Calculated properties

Formula, Space group, Case, Functional, Result, lab value
Li2CdGe, P4/nmm, -, r²SCAN, calculated density 4.98 g/cm³; energy above the convex hull of competing phases 56 meV atom⁻¹; cohesive energy E_c 2.30 eV per atom; DOS(E_F) 0.04 per eV per atom, -
Sc4Ru7SiAs5, I4mm, -, "a learned potential, at 300 K with vibrations, on a structure that the potential relaxed and DFT didn't", MLIP atomic volume at room temperature with phonon contributions 15.45 Å³ per atom, -
HBO2, Cc, -, r²SCAN, magnetic moment per atom 0.00 Bohr magnetons per atom, -
Li2ZnGeS4, Pc, -, r²SCAN, calculated density 2.90 g/cm³; cohesive energy E_c 3.58 eV per atom, "Li2ZnGeS4 (α, orthorhombic): density 2.922 g/cm³ (calculated from X-ray cell)"
pyrochlore Cd2Ru2O7, -, -, r²SCAN, magnetic moment per atom 0.00 Bohr magnetons per atom, -
Mn3Co6Sn2As, Immm, -, r²SCAN, calculated density 9.08 g/cm³; energy above the convex hull of competing phases 5 meV atom⁻¹; cohesive energy E_c 4.12 eV per atom; DOS(E_F) 0.29 per eV per atom, -
KYCo2O5, P4/mmm, -, "r2SCAN+U+rVV10 fit to orders, mean field", molecular-field Néel point (fit to ordered spin states) 1532 K, -
VNi8, I4/mmm, -, r2SCAN+rVV10, mean atomic volume 10.5 Å³ per atom, -
Rb2CaFeF6, Immm, -, r2SCAN+U, calculated density 3.96 g/cm³; energy above the convex hull of competing phases 0 meV atom⁻¹, -
Pb2(IO3)F3, C2/m, -, r2SCAN+rVV10, mean atomic volume 17.4 Å³ per atom, -
Li3DyS3, P-31m, compare: mixture, LDA against the same mixture relaxed again, ΔE_LDA vs. competing-phase mixture 42 meV atom⁻¹, -
Rb2Li4Ba3H11, I4/mmm, -, PBE, mean atomic volume 16.9 Å³ per atom, -